Calculated properties

With ωB97M-V//r2SCAN+rVV10, we obtain for MoOCl4 adsorbed on SiO2(101) (α-cristobalite, 4.9 single SiOH/nm²) (supercell area of 1.63 nm²) (remark: not checked against measurements) an E_ads of the molecule (negative = bound) of -0.97 eV.